First-principles data

alpha-quartz silicon dioxide in P3₂21, lithium in an interstitial position (Liᵢ), charge 0, spin 1/2, about C1 symmetry, nucleus: O with 2 Si at 1.62 to 1.71 Å, 1.71 Å from the atom with the most spin by r²SCAN on HSE06 geometries (remark: this charge is never the stable one; its structure isn't quite that of the measured centre; in a test radical the isotropic part was over 25% off the all-electron value) → ¹⁷O A_iso -118 MHz, oxygen-17 anisotropic hyperfine constant b, defined by A∥ = a + 2b -22.7 MHz